Simulation summary

Calculations on a C atom (in C2H6AlO3; bonded to 2 H, O and Al) of the adsorbed product of the step O-AlMe2* + O3 → O-AlMe(CH2-OOOH)* (earlier: AlMe3 monomer binds at O-H and loses Me as CH4) on SiO2(101) (α-cristobalite, single SiOH: 4.9 nm⁻²) (areal coverage of 0.61 per square nanometer) with r2SCAN ΔSCF on r2SCAN+rVV10 geometries (remark: not checked against measurements; the product may have lower forms) yield a C 1s XPS chemical shift vs. gas-phase Al(CH3)3 (its C bonded to 3 H and Al) of 1.24 eV, an initial-state term of the carbon 1s core-level shift (CLS), taking carbon bonded to 3 H and Al in an isolated Al(CH₃)₃ molecule as zero of 2.04 eV and a final-state (screening) part of the C 1s shift (relative to C bonded to 3 H and Al in gaseous AlMe3) of -0.80 eV.
Calculations on the P–Ru pair (neutral atoms, isolated) (lowest state identified, spin-unrestricted SCF) with scalar-relativistic r2SCAN yield a mean-square total spin ⟨S²⟩ at a distance of 1.1 Å of 0.76, a mean-square total spin ⟨S²⟩ at a distance of 1.2 Å of 0.76, a mean-square total spin ⟨S²⟩ at a distance of 1.3 Å of 0.76, a mean-square total spin ⟨S²⟩ at a distance of 1.4 Å of 0.76, a mean-square total spin ⟨S²⟩ at a distance of 1.5 Å of 0.76 and a mean-square total spin ⟨S²⟩ at a distance of 1.6 Å of 0.76.
With harmonic transition-state theory on optB88-vdW//rev-vdW-DF2, we obtain for the Langmuir–Hinshelwood step cyclo[C(CC)CHCHCHCHCH](a) + O(a) → cyclo[C(CC)CCHCHCHCH](a) + OH(a) over Mo(111) (remark: the same calculation in rev-vdW-DF2 missed its lab check on barriers) a log10(kf/s⁻¹) at 200 °C, per site at unit coverages of 1.3, a log10(kf/s⁻¹) at 300 °C, per site at unit coverages of 3.4, a log10(kf/s⁻¹) at 400 °C, per site at unit coverages of 4.8 and a log10 of the backward rate constant in site⁻¹ s⁻¹ at 300 °C and unit coverages of 5.5.
With HSE06 on r2SCAN geometries, we obtain for a Zn atom (bonded to 4 O; 3.62 Å from the defect) at an O vacancy (charge 0; the missing O was bonded to 1 In, 1 Ga and 2 Zn; nearest metals Ga at 1.5 Å, Zn at 1.5 Å, In at 2.2 Å, Zn at 2.5 Å and Zn at 3.6 Å) in a-InGaZnO4 obtained at a quenching rate of 3 K ps⁻¹ (remark: such values missed their lab check; a learned potential made the glass) a ⁶⁷Zn NQCC (C_Q) of 31.3 MHz.
Calculations on substitutional Lu on the Hf site (LuHf) in monoclinic hafnium oxide in #14 (N↑ − N↓ equivalent to 2 μB at q = +1 and 1 μB at q = 0) with DD-r2SCAN (remark: the same atoms are lower as another defect; the host also self-traps holes; from an extrapolated curve; such barriers missed their lab check, and real ones can be far lower) yield a classical activation energy for hole capture at charge 0, from the CC diagram of 0.02 eV and a hole capture barrier from Marcus theory (initial charge state 0) of 0.03 eV.
Calculations on Mg substituting for one Ru atom at a depth of 0.7 Å in Ru(10-10) with BEEF-vdW on rescaled rev-vdW-DF2 geometries (remark: the same calculation in rev-vdW-DF2 missed its lab check on pure metals) yield a substitutional formation energy E_form (Mg supplied by solid magnesium, Ru removed to solid ruthenium) of -0.46 eV and a segregation energy relative to the equivalent site 4.6 Å below the surface (negative if this site is favored) of -1.03 eV.
With rev-vdW-DF2, we obtain for SiH3Cl* on Si-terminated Mo3Si(110) a ΔE_ZPE upon adsorption of 0.01 eV, a net adsorbate charge (Bader partitioning of the electron density) of -0.44 e, a work function change upon adsorption at one adsorbate per 1.35 nm² of 0.21 eV and a harmonic ν_max of the adsorbate of 2135 cm⁻¹.
With PBEsol on HSE06 geometries, we obtain for Zn on Si's site next to interstitial Fe in diamond cubic Si in Fd-3m (charge -1, spin 3/2, about C3v symmetry, nucleus: Si with 4 Si at 2.34 to 2.36 Å, 4.8 Å from the atom with the most spin, mean of 3 alike) a spin density integrated over the atom's Voronoi cell of 0.018 electrons.
With scalar-relativistic ωB97M-V, we obtain for the C–Bi pair (neutral atoms, isolated) (lowest electronic state found, relative to the separated-atom limit) (remark: not checked against measurements) an E_int at R = 0.5 Å of 830.7 eV, an E_int at R = 0.6 Å of 471.8 eV and an E_int at R = 0.7 Å of 278.0 eV.
With r2SCAN, we obtain for a Zn atom (bonded to 4 O; to 5 O without the defect; 2.47 Å from the defect) at an O vacancy holding one H (charge +1; as H on metal; the missing O was bonded to 2 Ga and 2 Zn; nearest metals Ga at 1.9 Å, Zn at 2.1 Å, Zn at 2.5 Å, Ga at 3.0 Å and Zn at 3.1 Å) in amorphous In-Ga-Zn oxide (In:Ga:Zn = 1:3:6) (remark: not checked against measurements; a learned potential made the glass; without the cell's charged background, about 0.2 eV higher per unit of positive charge; with the core hole its sign may differ) an initial-state zinc 1s core-electron binding energy minus its mean value in the film without defects of -0.13 eV and an initial-state Zn 1s core-level binding energy shift relative to the same atom in the defect-free structure of 0.23 eV.
Calculations on one added water molecule (whole or as two hydroxyls) in amorphous In-Ga oxide (In:Ga = 2:1) (at a site beside a void where it rests at charge 0 as a whole molecule, with O bonded to In at 2.39 Å) with DD-PBE0 (remark: a learned potential made the glass; not checked against measurements, and a related check on crystals missed; one site in one model) yield an energy of two hydroxyls relative to the intact molecule of 0.02 eV.
Calculations on the reaction N-H* + SiMe3Cl → N-SiMe3* + HCl (first ligand exchange) on β-Si3N4(0001) with 6.0 NH2 and 6.0 NH per nm² (1.50 nm² cell) with RPBE//r2SCAN+rVV10 (remark: r2SCAN+rVV10 missed its lab check on barriers) yield a surface reaction barrier from the adsorbed reactant, E_act of 1.66 eV, a ΔE‡ measured from the infinitely separated reactants of 1.83 eV, an Eb,rev from an intermediate state of 0.38 eV and an overall activation energy, largest rise from any state to a later one, with desorption included of 1.83 eV.